First-principles data

- monoclinic AlWO4(20-1)/cubic beryllium telluride (110) junction: r2SCAN+rVV10 work of separation per unit area 0.49 J m⁻², smallest cross-interface atomic separation 1.59 Å, interface dipole 0.37 eV
- rhombohedral Ge4As2Te7(0001)/tetragonal lanthanum oxyfluoride (101) junction: r2SCAN+rVV10 work of separation per unit area 0.38 J m⁻², smallest cross-interface atomic separation 3.30 Å, interface dipole 0.10 eV